Calculated properties

Co diffusion along the coincidence interface of Ru(0001) with β-Si3N4(0001), near-coincidence 25:3 cell, rotated through 30°, Si<sub>3</sub>N<sub>4</sub> layer under 2.6% and 2.6% in-plane strain | DFT (PBEsol) (remark: the same calculation in r2SCAN missed its lab check; an idealized interface) | E(substitutional Co) − E(most stable Co state there) 0.00 eV | ΔE(Co_Ru–V_Ru) vs. the lowest-energy Co configuration there 1.21 eV | relative stability of the Co interstitial/interstitialcy (energy above the lowest-energy Co state there) 1.60 eV
intergranular diffusion of cobalt along the Σ5(310)[001] symmetrical tilt boundary of bcc niobium | DFT (PBEsol) (remark: the same calculation in r2SCAN missed its lab check; metastable, as the host can rebuild around the defect) | E(substitutional Co) − E(most stable Co state there) 0.30 eV | relative stability of the Co interstitial/interstitialcy (energy above the lowest-energy Co state there) 0.00 eV